DFT results

Fm-3m Rb2O(111) on P21/m Y2S3(10-1) by r2SCAN+rVV10 with HSE06 band edges -> hole barrier from Rb₂O into Y₂S₃ 1.25 eV, electron barrier from Y₂S₃ into Rb₂O 1.66 eV
NiAs (101̄0) (P6₃/mmc)/Ta₂O₅ (100) (C2/c) by r2SCAN+rVV10 -> shortest interatomic distance across the interface 3.03 Å, interface dipole -0.59 eV
YGaO₃–Na₀.₅Ag₀.₅SbO₃ heterointerface (substrate: Na₀.₅Ag₀.₅SbO₃(001)) by a dielectric-dependent hybrid + SOC -> hole barrier from YGaO₃ into Na₀.₅Ag₀.₅SbO₃ -0.829 eV, calculated bandgap of YGaO₃ 6.164 eV, calculated bandgap of Na₀.₅Ag₀.₅SbO₃ 1.638 eV
TiSi₂ (001) (Fddd)/InSe (0001) (R3m) by r2SCAN+rVV10 -> shortest interatomic distance across the interface 2.80 Å, interface dipole -0.60 eV
Co(0001) on SnO2(100) (rutile structure) by r2SCAN+rVV10 (remark: the interface didn't stay intact; this method failed a lab check: a work of adhesion's change between two substrates) -> W_sep 1.92 J/m^2, min(W_sep, 2γ_metal) 1.92 J/m^2, equilibrium wetting angle θeq 104 °
PrH₂ (111) (Fm3̄m)/AgCl (111) (Fm3̄m) by r2SCAN+rVV10 (remark: this method failed a lab check: work of separation) -> W_sep 1.07 J/m^2
LaScO₃–KNb₀.₅Sb₀.₅O₃ heterointerface (substrate: KTaO₃(001)) by a dielectric-dependent hybrid + SOC (remark: this method failed a lab check: barrier for electrons) -> electron barrier from LaScO₃ into KNb₀.₅Sb₀.₅O₃ -2.043 eV
ScSi (010) (Cmcm)/Ga₂O₃ (100) (C2/m) by r2SCAN+rVV10 -> shortest interatomic distance across the interface 2.15 Å, interface dipole -1.26 eV
Cu3Au(111) on TiSi-ended Ti5Si3(10−11) (Mn5Si3 structure) by r2SCAN+rVV10 (remark: this method failed its lab check) -> W_sep 3.37 J/m^2, min(W_sep, 2γ_metal) 3.26 J/m^2, equilibrium wetting angle θeq 0 °
P63mc CdSe(11-20) on I41/a SrZnF4(112) by r2SCAN+rVV10 -> W_sep 0.63 J/m^2, shortest interatomic distance across the interface 2.28 Å, interface dipole -0.09 eV
GaN covered by a-Sc₀.₈Ti₀.₂O₁.₆ by r2SCAN with hybrid band edges (remark: a learned potential made the glass; this method failed a lab check: barrier for electrons) -> electron tunneling barrier 1.505 eV
In₀.₃₇₅Al₀.₆₂₅As₀.₃₇₅Sb₀.₆₂₅–Al₀.₆₈₇₅Ga₀.₃₁₂₅Sb heterointerface (substrate: GaSb(001)) by HSE06 + SOC -> electron barrier from In₀.₃₇₅Al₀.₆₂₅As₀.₃₇₅Sb₀.₆₂₅ into Al₀.₆₈₇₅Ga₀.₃₁₂₅Sb 0.298 eV, hole barrier from In₀.₃₇₅Al₀.₆₂₅As₀.₃₇₅Sb₀.₆₂₅ into Al₀.₆₈₇₅Ga₀.₃₁₂₅Sb -0.155 eV, calculated bandgap of In₀.₃₇₅Al₀.₆₂₅As₀.₃₇₅Sb₀.₆₂₅ 1.192 eV, calculated bandgap of Al₀.₆₈₇₅Ga₀.₃₁₂₅Sb 1.335 eV
Ir (111)/Co2Si-structured Ni₂Si (101) interface by r2SCAN+rVV10 (remark: this method failed its lab check) -> W_sep 4.60 J/m^2, min(W_sep, 2γ_metal) 4.60 J/m^2, equilibrium wetting angle θeq 54 °
Al₀.₅Ga₀.₅As₀.₀₆₂₅Sb₀.₉₃₇₅–InAs heterointerface (substrate: InAs(001)) by HSE06 + SOC -> electron barrier from Al₀.₅Ga₀.₅As₀.₀₆₂₅Sb₀.₉₃₇₅ into InAs -1.272 eV, hole barrier from Al₀.₅Ga₀.₅As₀.₀₆₂₅Sb₀.₉₃₇₅ into InAs 0.368 eV, calculated bandgap of Al₀.₅Ga₀.₅As₀.₀₆₂₅Sb₀.₉₃₇₅ 1.204 eV, calculated bandgap of InAs 0.300 eV
substitutional Mg impurity (Ge or Si site) at the Si₀.₇₅Ge₀.₂₅-on-Si(110) interface, 1.19 × 10¹⁴ atoms per square centimeter by r2SCAN (remark: another sort of site lies lower; the alloy is an ordered stand-in) -> substitutional impurity energy in the bulk of the silicon, referenced to the principal interfacial site 0.20 eV, ΔE (interstitial in Si bulk minus main interface site) -0.03 eV, substitutional impurity energy in the fifth atomic plane of silicon, referenced to the principal interfacial site 0.20 eV, energy difference ΔE (substitutional site in the 3rd Si atomic plane minus main interfacial site) 0.18 eV, energy change on moving from the main interface site to an interstitial site in the interface -0.02 eV, ΔE vs. main interface site (Si site, atomic layer 1 of Si) 0.03 eV
4H-SiC covered by a-MgSiO₃ by r2SCAN with hybrid band edges (remark: a learned potential made the glass; this method failed a lab check: barrier for electrons) -> electron tunneling barrier 1.909 eV
Er₃Si₅ contact to InP (110) by r2SCAN -> interface energy 0.07 J/m^2
amorphous SiO₂/largely crystalline HfO₂ with a mixed oxide layer of 75% Nb and 25% Te by r2SCAN with HSE06's opening (remark: a learned potential made the glass) -> calculated slab band-gap energy 4.095 eV
InTe (111) (Fm3̄m)/CaZn₂P₂ (101̄1) (P3̄m1) by r2SCAN+rVV10 (remark: this method failed a lab check: work of separation) -> W_sep 0.49 J/m^2
monolayer ZrNI stacked on monolayer ZrSSe by HSE06 with r2SCAN's spin-orbit shift -> calculated bandgap of ZrSSe 1.376 eV, calculated bandgap of ZrNI 1.168 eV
Co contact to InAlP₂ (001) by r2SCAN with HSE06 band edges (remark: this method failed a lab check: a barrier's change between two contacts on one III–V crystal; this method failed a lab check: a barrier's change between two nitrides or other such compounds on Si or Ge) -> n-type barrier height 1.11 eV, p-type barrier height 1.12 eV
HfZrO₄ (001) (P2₁) [ferroelectric hafnia (100)]/Zn₃Mo₂O₉ (102̄) (P2₁/m) heterojunction by r2SCAN+rVV10 with HSE06 band edges -> hole barrier from HfZrO₄ into Zn₃Mo₂O₉ -0.34 eV, electron barrier from Zn₃Mo₂O₉ into HfZrO₄ 0.98 eV
monolayer MoSTe stacked on monolayer Mo₀.₂₅W₀.₇₅Se₂ by r2SCAN+rVV10 -> interfacial binding energy (Eb) 18.00 meV/Å², interlayer distance d 3.769 Å, interface dipole -0.102 eV
VH₂ (111) (Fm3̄m)/ZnGeO₃ (0001) (R3̄) by r2SCAN+rVV10 with HSE06 band edges (remark: this method failed a lab check: a barrier's change between two metals on one substrate) -> n-type barrier height 1.18 eV, p-type barrier height 3.28 eV